Fr4CdNi3F12 (R-3m) by r2SCAN+U shifted to the HSE06 gap -> onset of direct absorption at 1 per μm 5.94 eV, calculated onset above band gap 0.40 eV, onset of direct absorption at 10 per μm 7.17 eV, direct absorption at 589 nm 0.00 per μm, efficiency of an ideal solar cell 0.5 μm thick by direct absorption 0.0 %
BiScF6 (R-3) by r2SCAN shifted to the HSE06 gap + spin-orbit coupling -> onset of direct absorption at 1 per μm 5.78 eV, calculated onset above band gap 0.07 eV, onset of direct absorption at 10 per μm 5.87 eV, direct absorption at 589 nm 0.00 per μm, efficiency of an ideal solar cell 0.5 μm thick by direct absorption 0.0 %
ErLuAg2O4 (P-3m1) by r2SCAN shifted to the HSE06 gap (remark: 4f levels left out) -> onset of direct absorption at 1 per μm 4.76 eV, calculated onset above band gap 1.15 eV, onset of direct absorption at 10 per μm 4.83 eV, direct absorption at 589 nm 0.00 per μm, efficiency of an ideal solar cell 0.5 μm thick by direct absorption 0.0 %
ordered Cs1.5Na0.5AgH3 (P-3m1) by r2SCAN shifted to the HSE06 gap -> onset of direct absorption at 1 per μm 3.16 eV, calculated onset above band gap 0.34 eV, onset of direct absorption at 10 per μm 3.87 eV, direct absorption at 589 nm 0.00 per μm, efficiency of an ideal solar cell 0.5 μm thick by direct absorption 2.7 %
ZnSn2O5 (Cmcm) by r2SCAN shifted to the HSE06 gap -> onset of direct absorption at 1 per μm 3.81 eV, calculated onset above band gap 1.06 eV, onset of direct absorption at 10 per μm 4.62 eV, direct absorption at 589 nm 0.00 per μm, efficiency of an ideal solar cell 0.5 μm thick by direct absorption 1.0 %
NaFeW2O8 (P2/c) by r2SCAN+U shifted to the HSE06 gap -> onset of direct absorption at 1 per μm 3.89 eV, calculated onset above band gap 0.19 eV, onset of direct absorption at 10 per μm 4.24 eV, direct absorption at 589 nm 0.00 per μm, efficiency of an ideal solar cell 0.5 μm thick by direct absorption 0.2 %
C17H17BrO3 (P-1) by r2SCAN+rVV10 shifted to the HSE06 gap -> onset of direct absorption at 1 per μm 5.01 eV, calculated onset above band gap 0.43 eV, onset of direct absorption at 10 per μm 5.05 eV, direct absorption at 589 nm 0.00 per μm, efficiency of an ideal solar cell 0.5 μm thick by direct absorption 0.0 %
CaAg2GeF8 (P2/m) by r2SCAN shifted to the HSE06 gap -> onset of direct absorption at 1 per μm 4.50 eV, calculated onset above band gap 0.82 eV, onset of direct absorption at 10 per μm 6.91 eV, direct absorption at 589 nm 0.00 per μm, efficiency of an ideal solar cell 0.5 μm thick by direct absorption 0.0 %